Computed values

K-Ga compound KGa6 (space group Pm-3m, cubic); DFT-PBEsol; formation energy: 0.08 eV/atom